{"compound": "Sr2RuNbO6", "space_group": "I4/m", "system": "-1.6% biaxial strain in the (001) plane", "method": "GGA-PBEsol", "atomic volume [A^3/atom]": 12.1}
{"compound": "hexagonal Nb2TaN3", "space_group": "P-6m2", "method": "SevenNet-l3i5 (machine-learned potential)", "heat of formation [eV atom⁻¹]": -1.09}
{"compound": "Li3Cd", "space_group": "Fm-3m", "method": "GGA-PBEsol", "calculated density [g/cc]": 3.127}
{"compound": "Gd2AsO2", "space_group": "I4/mmm", "method": "GGA-PBEsol", "atomic volume [A^3/atom]": 18.2}
{"compound": "trigonal Al3P2As", "space_group": "P3m1", "method": "SevenNet-l3i5 (machine-learned potential)", "remark": "without LO-TO splitting", "highest-frequency Γ mode without LO–TO splitting [cm^-1]": 414}
{"compound": "MnSnSe3", "space_group": "R3", "system": "-2% uniaxial strain along [0001]", "method": "r²SCAN", "total magnetic moment per atom [μ_B/atom]": 0.75}
{"compound": "trigonal In2PN", "space_group": "P3m1", "method": "GGA-PBE", "atomic volume [A^3/atom]": 21.0}
{"compound": "MgSiAs2", "space_group": "Pna21", "method": "LDA", "atomic volume [A^3/atom]": 23.1}
{"compound": "AlB5N6", "space_group": "P-62m", "system": "at 1 GPa", "method": "PBE+D3(BJ)", "atomic volume [A^3/atom]": 9.2}
{"compound": "LiFe6Ga4", "space_group": "R-3m", "system": "-4.5% biaxial strain in the (0001) plane", "method": "GGA-PBEsol", "total magnetic moment per atom [μ_B/atom]": 0.99}
{"compound": "double perovskite barium gadolinium tantalate", "space_group": "I4/m", "method": "PBE+U", "total magnetic moment per atom [μ_B/atom]": 0.70}
{"compound": "rhombohedral MgCd3Zn3Se7", "space_group": "R3m", "system": "(0001) plane strained biaxially by +3%", "method": "PET-OMat-S (machine-learned potential)", "atomic volume [A^3/atom]": 27.8}
{"compound": "monoclinic Cu6SeS5", "space_group": "Cm", "system": "(010) plane strained biaxially by -1.6%", "method": "r²SCAN", "a-axis lattice constant [Å]": 6.520, "lattice parameter b [Å]": 3.828, "c-axis length [Å]": 16.21, "calculated density [g/cc]": 5.093, "mean nearest-neighbour (NN) spacing [Å]": 2.208, "d_min(Se–first shell) [Å]": 2.231}
{"compound": "monoclinic AlB2N3", "space_group": "C2/m", "method": "PET-OMAD-S (machine-learned potential)", "remark": "doubtful: it includes the strain energy of another functional's geometry", "heat of formation [eV atom⁻¹]": -0.99}
{"compound": "elpasolite Cs2NaBiF6", "method": "r²SCAN", "hole effective mass (harmonic mean over directions) [mₑ]": 5.712}
{"compound": "rutile nickel difluoride", "space_group": "P4_2/mnm", "system": "(001) plane strained biaxially by +0.8%", "method": "GGA-PBEsol", "softest optical mode frequency at q = 0 (negative if unstable) [cm^-1]": 76.16}